Calculations on the reaction MoCl5 → MoCl4* + Cl* at a full inhibitor layer of acetone (bound by acetone → C3H5O* + ½ H2; 4.7 per nm²) on bare W(110) (1.48 nm² cell) with optB88-vdW//r2SCAN+rVV10 (remark: not checked against measurements; an unconfirmed saddle; the inhibitors move aside, over an unknown barrier) yield a transition-state energy (relative to the separated reactants) of -1.24 eV and a shift of the transition-state energy by the inhibitor (inhibited less uninhibited surface, each at its best site) of 4.75 eV.
With rev-vdW-DF2//r2SCAN+rVV10, we obtain for the reaction O-[C3H9Si]* + HfCp(OMe)3 → O-Hf(C5H5)(OMe)2* + [C3H9Si]OMe (HfCp(OMe)3 = (cyclopentadienyl)trimethoxohafnium) at a full inhibitor layer of (dimethylamino)trimethylsilane (bound by SiMe3(NMe2) + H* → SiC3H9* + C2H7N; 2.5 per nm²), less one molecule per cell, on OH-terminated amorphous HfO$_2$ (6.7 OH nm⁻²) (1.19 nm² supercell) (remark: not checked against measurements; from a constrained structure, not a true saddle; one patch of a glass that a learned potential made) a transition-state energy (relative to the separated reactants) of 0.07 eV and an activation barrier (from the adsorbed state) of 1.27 eV.